* CoMnS2 (space group P-3m1): r2SCAN magnetic moment 0.50 μB/atom
* LiBeF3 (space group C2, No. 5): r2SCAN ΔHf -3.34 eV per atom; vs measured: LiBeF3 (phase not stated): formation enthalpy = -394.5 kcal/mol (298 K)
* NdTmS3 (space group P21/m, No. 11): r2SCAN+rVV10 compression modulus 87 GPa
* Ni8H (space group Fm-3m, No. 225), transition: Curie: PBE linear response Weiss constant θ from linear-response Jij 464 K, magnon band width W_mag (linear-response method) 679 meV